We ran GGA-PBEsol on KCo₂SbAs (I4mm) (-1.5% strain applied along the [001] axis) and found that its mean transverse strain is 0.333 %. We ran GGA-PBE on PbGe₇ (P3m1) (+1.2% strain applied along the [1-100] axis) and found that its mean transverse strain is -0.258 %.